| formula | symmetry | method | remark | formation energy per atom [eV per atom] | experiment |
|---|---|---|---|---|---|
| BaCdF4 | Cmc21 | GGA-PBEsol | - | -3.01 | - |
| CaLa2Zn | No. 99 | r²SCAN | - | -0.12 | - |
| strontium titanate (SrTiO3) | No. 11 | r²SCAN | - | -3.41 | SrTiO3 (perovskite, Pm-3m): formation enthalpy -397 kcal/mol, or -3.44 eV/atom (298 K) |
| MgZn3Te3Se | No. 38 | r2SCAN+rVV10 | - | -0.67 | - |
| W3MoAl2C2 | No. 156 | r²SCAN | - | -0.05 | - |
| Ti3Ge | No. 139 | BEEF-vdW | - | -0.37 | - |
| scandium oxyorthosilicate (Sc2SiO5) | No. 36 | MACE-MPA-0 (machine-learned potential) | - | -3.34 | - |
| TaNi2P2 | No. 164 | HSE | - | -0.71 | - |
| Hf2Ti3NbN6 | P-6m2 | HSE | doubtful: it includes the strain energy of another functional's geometry | -1.61 | - |
| PbSn3S4 | No. 65 | PET-OMat-S (machine-learned potential) | - | -0.45 | - |
| barium stannate (BaSnO3) | No. 62 | r²SCAN | - | -2.29 | - |
| BeZn3S2Se2 | No. 35 | r²SCAN | - | -0.94 | - |